We ran r²SCAN on AlMoO7V (Pnma) and found that its static relative permittivity is 9.1.

We ran PBEsol+U on Ba6Ni5O15 (R32) and found that its static relative permittivity is 19.6.